Computed values

DFT-r2SCAN gives Mg4Au2Ga (R-3m) an Au 5d contribution to N(E_F) in states per eV per Au atom of 0.044, a Ga 4s contribution to N(E_F) in states per eV per Ga atom of 0.12 and a Ga 4p contribution to N(E_F) in states per eV per Ga atom of 0.49.

r²SCAN+rVV10 gives Cs3La2CeS6 (C2/m) a μ_0M of 0.030 T.

DFT-r2SCAN predicts that Zr2Pd2Au (Cmcm) has a density of states at the Fermi level of 0.57 per eV per atom.

DFT-r2SCAN gives FeCo3 (P4/nmm) (remark: metallic, and in good metals electrons carry most of the heat) a K/G of 1.81, a longitudinal sound velocity of 6.37 km s⁻¹, a shear wave velocity of 3.59 km s⁻¹, an average acoustic velocity of 3.99 km s⁻¹, a Debye temperature of 532 K and a κ_ph,min of 1.5 W/(m K).

DFT-r2SCAN gives SiO2 (Fd-3m) an electron band mass of 0.61 mₑ. Measurements on SiO2 (amorphous) find an electron mass of 0.5 m_e (film, tunnelling effective mass, thermally grown thin oxide, Fowler-Nordheim tunnelling).

DFT-r2SCAN predicts that NiRhPdPt (I-4m2) has a magnitude of the Ni spin magnetic moment with spin-orbit coupling of 0.99 μB, a magnitude of the Rh spin magnetic moment with spin-orbit coupling of 0.99 μB, a magnitude of the Pd spin magnetic moment with spin-orbit coupling of 0.37 μB, a magnitude of the Pt spin magnetic moment with spin-orbit coupling of 0.46 μB and a total m_s (with SOC) of 2.68 μB per formula unit.

DFT-r2SCAN gives BaNiRh2 (R-3m) a density of states at the Fermi level of 0.78 per eV per atom.

r²SCAN+rVV10 predicts that K8I3BrCl4 (R-3m) has a n(Cl 3p) per atom summed over filled states of 5.8 and a DOS-weighted average of E − E_VBM over occupied Cl 3p states of -1.72 eV.